First-principles data

| formula | symmetry | system | functional | result |
|---|---|---|---|---|
| orthorhombic CsBrF₂ | Pnnm, No. 58 | at p = 6 GPa | r2SCAN | maximum first-shell F–neighbour separation r_max 1.962 Å; volume change -25.76 % |
| orthorhombic EuMnSbF | Pmmn, No. 59 | at p = 4.5 GPa | PBEsol | maximum first-shell F–neighbour separation r_max 2.455 Å; volume change -6.477 % |
| monoclinic SbNS₂F₆ | C2/m, No. 12 | at p = 1 GPa | r2SCAN+D3(BJ) | maximum first-shell F–neighbour separation r_max 1.894 Å; volume change -5.057 % |
| orthorhombic CClF₃ | Cmc2₁, No. 36 | at p = 8 GPa | HSE06+D3 | maximum first-shell F–neighbour separation r_max 1.330 Å; volume change -29.98 % |
| monoclinic NaLiAu₂F₈ | C2/m, No. 12 | (001) in-plane biaxial strain of +3.6% | HSE06 | maximum first-shell F–neighbour separation r_max 1.934 Å; strain perpendicular to the (001) plane -2.362 % |
| monoclinic BF₂ | P2₁/c, No. 14 | at p = 2 GPa | r2SCAN+D3(BJ) | maximum first-shell F–neighbour separation r_max 1.327 Å; volume change -10.95 % |
| ferruccite (NaBF₄) | - | at p = 4.5 GPa | HSE06 | maximum first-shell F–neighbour separation r_max 1.392 Å; volume change -12.33 % |
| BrF5 | Cmc21 | - | r2SCAN+D3(BJ) | maximum first-shell F–neighbour separation r_max 1.828 Å |
| monoclinic Cs₂TiF₄Cl₂ | C2/m, No. 12 | (001) in-plane biaxial strain of +0.8% | PBEsol | maximum first-shell F–neighbour separation r_max 1.854 Å; strain perpendicular to the (001) plane -1.049 % |
| orthorhombic NOF | P2₁2₁2₁, No. 19 | - | rVV10 | maximum first-shell F–neighbour separation r_max 1.847 Å |
| Ca5B3O9F | Cm | at 2 GPa | r2SCAN | maximum first-shell F–neighbour separation r_max 2.427 Å; volume change -1.972 % |
| monoclinic ZnN₂F₂ | C2/m, No. 12 | - | rVV10 | maximum first-shell F–neighbour separation r_max 2.092 Å |
| triclinic MgBiSbF₁₂ | P1, No. 1 | (001) in-plane biaxial strain of -1.5% | r2SCAN+D3(BJ) | maximum first-shell F–neighbour separation r_max 2.070 Å; strain perpendicular to the (001) plane 1.154 % |
| monoclinic SrMoF₆ | C2/m, No. 12 | (100) in-plane biaxial strain of +1.5% | PBEsol | maximum first-shell F–neighbour separation r_max 1.976 Å; strain perpendicular to the (100) plane -2.309 % |
| monoclinic SeOF₂ | P2₁/m, No. 11 | at p = 4 GPa | HSE06+D3 | maximum first-shell F–neighbour separation r_max 1.757 Å; volume change -19.98 % |
| monoclinic ScSeF | C2/m, No. 12 | (001) in-plane biaxial strain of +0.75% | HSE06+D3 | maximum first-shell F–neighbour separation r_max 2.186 Å; strain perpendicular to the (001) plane -0.720 % |